Computed values

Formula	Space group	Case	Theory	Remark	A<sub>iso</sub>(²⁹Si) [MHz]	Anisotropic part b of the silicon-29 hyperfine interaction (where A∥ = a + 2b) [MHz]
beta-Si<sub>3</sub>N<sub>4</sub>	P6<sub>3</sub>/m, hexagonal	Ta interstitial defect (Ta<sub>i</sub>), charge -2, spin 1/2, about C1 symmetry, nucleus: Si with 4 N at 1.78 to 1.83 Å, 2.58 Å from the atom with the most spin	HSE	a lower, rearranged state exists; the isotropic part lacks core polarization	15.6	-0.67
diamond cubic Si	Fd-3m, cubic	substitutional In (In<sub>Si</sub>), charge 0, spin 1/2, about Cs symmetry, nucleus: Si with 4 Si at 2.35 to 2.36 Å, 3.71 Å from the atom with the most spin, mean of 2 alike	PBEsol on HSE06 geometries	the cell is far too small for this state; the isotropic part lacks core polarization	-4.81	-3.09
4H-SiC	P6<sub>3</sub>mc, hexagonal	Al–vacancy complex (Al<sub>Si</sub>–V<sub>C</sub>), 4H polytype, charge -2, spin 1/2, on the hexagonal site of Si and the quasi-cubic site of C, about Cs symmetry, nucleus: Si with 4 C at 1.87 to 1.90 Å, 3.13 Å from the atom with the most spin, mean of 2 alike	PBEsol on HSE06 geometries	rough, as it's sensitive to the k-mesh; the isotropic part lacks core polarization	-10.2	-2.25
alpha-quartz SiO<sub>2</sub>	P3<sub>2</sub>21, trigonal	Al–H complex (Al<sub>Si</sub>–H<sub>i</sub>), charge +1, spin 1/2, about C1 symmetry, nucleus: Si with 4 O at 1.59 to 1.67 Å, 1.67 Å from the atom with the most spin	DD-PBE0 on HSE06 geometries	HSE06, which gave the structure, may spread the hole too far; the isotropic part lacks core polarization	28.5	-0.65